Computed values

compound, space group, theory, volume [Å³ per atom]
Al4CuNaAs2, R-3m, r2SCAN, 19.3